- amorphous phase of In-Ga-Zn-O with 1:3:6 cation stoichiometry, Ga atom (bonded to 5 O; 3.49 Å from the defect) at an O vacancy (charge +2; the missing O was bonded to 4 Zn; nearest metals Zn at 2.1 Å, Zn at 2.6 Å, Zn at 2.8 Å, Zn at 2.9 Å and Ga at 3.5 Å): LAK on r2SCAN geometries (remark: such values missed their lab check; a learned potential made the glass) nuclear quadrupole coupling constant C_Q of ⁷¹Ga -6.5 MHz
- reaction Ru(CH3)Cp(CO)2* → RuCp(CO)2* + CH3* on Ru(0001) precovered with 10.1 H per nm², 1.59 nm² surface supercell: optB88-vdW//rev-vdW-DF2 (remark: the same calculation in rev-vdW-DF2 missed its lab check on clean surfaces' barriers; the search may have missed a lower arrangement of the layer) forward activation barrier from the adsorbed reactant 0.54 eV, transition-state level on the energy profile, with the gas-phase reactant as zero -1.80 eV, ΔEa,app (covered − clean), with gas-phase reference states 0.40 eV
- reaction Mo(CH3C(O)CC(CH3)O)(acac)* → Mo(acac)* + CH3C(O)CC(CH3)O* on Mo(110) precovered with 11.4 O per nm², 1.75 nm² cell, acac: acetylacetonate: rev-vdW-DF2 (remark: this method puts whole depositions too far uphill; the layer rearranges into a higher form than its reference, and a lower one may exist; an adsorbed state may be short-lived; the layer has a lower arrangement that the search missed) ΔrE for separately adsorbed species -1.53 eV
- freestanding (0001)-oriented film of wurtzite AlN (P63mc, 6 cation layers thick), 2×2 cell, with 1 × (Cl⁻ added on the positive face and H⁺ added on the negative face) per 33 Å² cell, faces named by its polarization as cut: LDA on r2SCAN+rVV10 geometries (remark: not checked against measurements; the film left that phase as it relaxed, and what it became depends on the search; the bare film is only metastable) reaction energy relative to the bare film per pair of charges added to the surfaces, with uptake of HCl (negative if favorable) -8.426 eV
- interstitial H in non-crystalline In2O3, EF at the CBM, referenced to ½H2: HISS (remark: a learned potential made the glass; the activation energy is too high, to judge by measurements) inter-sample standard deviation of the lowest formation energy plus the long-range migration barrier, charge state +1 0.08 eV
- tantalum hemicarbide in P-3m1, #164, Cl trapped at a vacancy of Ta, 3 Ta and 3 C around the Cl atom, energy to form the vacancy counted, Cl2 gas as the Cl source, removed Ta placed in a pure Ta reservoir: r2SCAN+rVV10 on rescaled r2SCAN geometries (remark: not checked against measurements) solution energy without ZPE correction 4.01 eV, solution energy E_sol with r²SCAN ZPE 4.05 eV
- cluster of 2 W atoms on a WS2 monolayer, most stable structure located, not reacted with the substrate: r2SCAN+rVV10 (remark: this method missed its lab check; the intact adatom is only metastable; rests on an intact structure that is metastable against reacting with the surface) energy gain per atom on clustering of isolated adatoms (positive if clustering is favourable) 1.43 eV, detachment energy of one atom to an isolated adatom 2.86 eV
- β-Si3N4(0001) surface with 6.0 NH2 groups and 6.0 NH groups per nm², etch step (*N)2(*NH)SiH + HF(g) → (*N)2(*NH)SiF + H2(g) (HF replacing H), 1.50 nm² supercell: RPBE//r2SCAN+rVV10 (remark: r2SCAN+rVV10 missed its lab check on barriers) activation energy from the adsorbed state 1.75 eV
- amorphous In-Ga mixed oxide with a molar In-to-Ga ratio of 1:5, In atom (neighbours O at 2.01, 2.13, 2.14, 2.16 and 2.23 Å; nearest metal In at 3.15 Å), non-defective cell, melt-quench realization 5: LAK ΔSCF on r2SCAN geometries (remark: not checked against measurements; a learned potential made the glass) In 3d binding energy relative to the average for indium in the defect-free film 0.10 eV
- bare monoclinic ZrO2(001), ordered monolayer of the phosphonic acid C10H6F17O3P (R-PO(OH)2 → RPO3H* + H*, R = 1H,1H,2H,2H-perfluorodecyl, H* on a surface anion), 1.86 molecules per nm², 1 per cell: r2SCAN+rVV10 on rev-vdW-DF2 geometries (remark: this kind of calculation missed its lab check; such changes were mostly too negative; the surface may rebuild to a lower form; protons moved, so the layer isn't quite the equation's product; includes a rearrangement of the surface; the reference surface relaxed to a lower form) work function shift ΔΦ on coating (vacuum-level step, excluding band bending) -0.59 eV
- antipolar Pbca phase of Hf0.5Zr0.5O2 with 6.25% cation-site Y and 3.12% anion-site H substitution, zero stress, one Hf15Zr15Y2O62H2 special quasirandom structure (SQS): r²SCAN (remark: not checked against measurements) E − E_Pca2_1 -9.1 meV per formula unit
- second intermediate in the aqueous cleavage of the Si-Si bond of SiH2(OH)-SiH3 (a cluster model of silicon) by HF2⁻ with NH4⁺, 3 further explicit waters, etchant at 1 mol/L, its parts already together, associative path; at this point: adduct: ωB97M-V/SMD//B3LYP-D4 bond order (Wiberg) of the Si–Si linkage to the departing fragment 0.86, IAO net charge q(Si) of the central atom 1.02 e, IAO-derived partial atomic charge on the Si being displaced 0.23 e